DFT results

Calculations on a C atom (in C5H13O2Si; bonded to 3 H and C) of the adsorbed product of the step O-H* + Si(nPr)(OMe)3 → O-Si(nPr)(OMe)2* + MeOH on silanol-terminated SiO2 (α-cristobalite, (101) face) with 4.9 single ≡Si–OH sites per nm² (surface coverage 0.61 nm⁻²) with PBEsol ΔSCF on r2SCAN+rVV10 geometries (remark: not checked against measurements; the product may have lower forms) yield a core-level C 1s binding-energy shift (relative to C bonded to 3 H and C in gaseous Si(nPr)(OMe)3) of -0.30 eV. Calculations on a C atom (in C3H9Si; bonded to 3 H and Si; one of 3 alike) of the adsorbed product of the step Si-H* + SiMe3(NMe2) → Si-SiMe3* + HNMe2 on Si(100)-(2×1) with two H atoms per dimer, one at each end (surface coverage 0.85 nm⁻²) with r2SCAN ΔSCF on r2SCAN+rVV10 geometries (remark: not checked against measurements; the product may have lower forms) yield a C 1s core-electron binding energy (CEBE) relative to that of C with 3 H and one Si as bonded neighbours in the free Me3SiNMe2 molecule of -1.04 eV, an initial-state contribution to the C 1s core-level shift relative to C bonded to 3 H and Si in gas-phase SiMe3(NMe2) of 0.53 eV and a final-state contribution to the C 1s core-level shift relative to C bonded to 3 H and Si in gas-phase SiMe3(NMe2) of -1.57 eV.